Computed values

With r²SCAN, we obtain for orthorhombic BiRh in No. 62 a compression modulus of 125 GPa.

Calculations on rhombohedral Ba₂SbI in No. 166 with r2SCAN+rVV10 yield a compression modulus of 24 GPa.

Calculations on vacancy-ordered double perovskite Rb2HfCl6 in Fm-3m with r2SCAN+rVV10 yield a compression modulus of 18 GPa.